Computed values

triclinic Ca4Nb2O9 in P-1; HSE06; calculated SOC-corrected band gap 4.07 eV
orthorhombic NiPt6Al2 in Fmmm; r²SCAN; calculated SOC-corrected band gap 0.00 eV